Computed values

At the r²SCAN level, LaC2IO6 [C2/c] (at 300 K) shows a lattice thermal conductivity within one 100 nm grain (a) of 2.6 W/(m K), a lattice thermal conductivity within one 100 nm grain (b) of 2.1 W/(m K) and a lattice thermal conductivity within one 100 nm grain (c) of 3.3 W/(m K).
At the r²SCAN level, KBS₂O₈ [P4/ncc] (T = 600 K) shows a lattice thermal conductivity within one 100 nm grain (c) of 2.4 W/(m K).
At the r²SCAN level, CsCrP2S7 [C2] (at 300 K) shows a lattice thermal conductivity within one 100 nm grain (a) of 1.4 W/(m K), a lattice thermal conductivity within one 100 nm grain (b) of 0.73 W/(m K) and a lattice thermal conductivity within one 100 nm grain (c) of 0.20 W/(m K).
At the r²SCAN level, TaEuBa₂O₆ [R-3] (T = 300 K) shows a lattice thermal conductivity within one 100 nm grain (a) of 1.4 W/(m K), a lattice thermal conductivity within one 100 nm grain (b) of 1.4 W/(m K) and a lattice thermal conductivity within one 100 nm grain (c) of 1.5 W/(m K).
At the r²SCAN level, β-V₂Cu₂O₇ (T = 300 K) shows a lattice thermal conductivity within one 100 nm grain (a) of 1.6 W/(m K), a lattice thermal conductivity within one 100 nm grain (b) of 2.3 W/(m K) and a lattice thermal conductivity within one 100 nm grain (c) of 2.8 W/(m K).
At the r²SCAN level, CaB₅O₇F₃ [Cmc2₁] (T = 600 K) shows a lattice thermal conductivity within one 100 nm grain (a) of 2.1 W/(m K), a lattice thermal conductivity within one 100 nm grain (b) of 1.1 W/(m K) and a lattice thermal conductivity within one 100 nm grain (c) of 2.1 W/(m K).
According to r²SCAN, Zr(SeO3)2 [P21/c] (at 300 K) has a lattice thermal conductivity within one 100 nm grain (a) of 1.6 W/(m K), a lattice thermal conductivity within one 100 nm grain (b) of 1.3 W/(m K) and a lattice thermal conductivity within one 100 nm grain (c) of 0.98 W/(m K).
At the r²SCAN level, PdK₂C₂ [P-3m1] (T = 300 K) shows a lattice thermal conductivity within one 100 nm grain (a) of 1.7 W/(m K), a lattice thermal conductivity within one 100 nm grain (b) of 1.7 W/(m K) and a lattice thermal conductivity within one 100 nm grain (c) of 15 W/(m K).
According to r²SCAN, GaSrH₅ [Pnma] (T = 300 K) has a lattice thermal conductivity within one 100 nm grain (b) of 3.0 W/(m K).
According to r²SCAN+rVV10, MnSe₂O₈ [C2/m] (T = 300 K) has a lattice thermal conductivity within one 100 nm grain (a) of 1.1 W/(m K), a lattice thermal conductivity within one 100 nm grain (b) of 0.48 W/(m K) and a lattice thermal conductivity within one 100 nm grain (c) of 6.1 W/(m K).